[transition-state theory on ωB97M-V//r2SCAN+rVV10] amorphous SiO2 with 4.1 OH per nm², reaction O-[C10H23Si]* + Ru(EtCp)2 → O-Ru(EtCp)* + [C10H23Si]EtCp (Ru(EtCp)2 = bis(ethylcyclopentadienyl)ruthenium) at a full inhibitor layer of (dimethylamino)dimethyl(octyl)silane (bound by SiMe2(nOct)(NMe2) + H* → SiC10H23* + C2H7N; 2.8 per nm²), less one molecule per cell,, 1.45 nm² cell, gas at 10 Pa (remark: not checked against measurements; from a constrained structure, not a true saddle; one patch of a glass that a learned potential made; the reference layer relaxed to a lower form; the slab has a lower form; with estimated vibrations): lg(k/s⁻¹) for the reaction starting from the adsorbed state, 250 °C = -43.7
[transition-state theory on optB88-vdW//r2SCAN+rVV10] TiN(111) ending in a complete oxygen layer at the would-be nitrogen sites, with every third O atom bonded to H, reaction Ru(tmm)(CO)3 → Ru(tmm)(CO)2* + CO (Ru(tmm)(CO)3 = tricarbonyl(trimethylenemethane)ruthenium) at a full inhibitor layer of 3-hexyne (bound by hexyne + H* → C6H11*; 3.1 per nm²), 1.62 nm² surface unit cell, gas-phase pressure of 10 Pa (remark: not checked against measurements; from a constrained structure, not a true saddle; with estimated vibrations): lg(k/s⁻¹) for the reaction starting from the adsorbed state, 250 °C = -42.3
[transition-state theory on rev-vdW-DF2//r2SCAN+rVV10] amorphous HfO2 with 6.7 OH per nm², reaction Hf(NMe2)4 → HfC8H24N4(H)* (in which the surface's O-H bond parts, with what it took from the surface in brackets; Hf(NMe2)4 = tetrakis(dimethylamido)hafnium) at a full inhibitor layer of (3-aminopropyl)triethoxysilane (bound by APTES + H* → SiC7H18NO2* + C2H6O; 1.7 per nm²), less one molecule per cell,, 1.19 nm² cell, gas at 10 Pa (remark: not checked against measurements; from a constrained structure, not a true saddle; one patch of a glass that a learned potential made; the reference layer relaxed to a lower form; with estimated vibrations): lg(k/s⁻¹) for the reaction starting from the adsorbed state, 250 °C = 9.3
[transition-state theory on rev-vdW-DF2//r2SCAN+rVV10] clean W(110), reaction [C4H9S]* + MoCp2H2 → H* + [C4H9S]MoH(C5H5)2 (MoCp2H2 = bis(cyclopentadienyl)dihydridomolybdenum) at a full inhibitor layer of butanethiol (bound by BuSH → C4H9S* + ½ H2; 6.1 per nm²), less one molecule per cell,, 1.48 nm² surface unit cell, gas-phase pressure of 10 Pa (remark: not checked against measurements; from a constrained structure, not a true saddle; the reference layer relaxed to a lower form; the top may be a constrained point on the way into the layer; with estimated vibrations): lg(k/s⁻¹) for the reaction starting from the adsorbed state, 250 °C = -18.8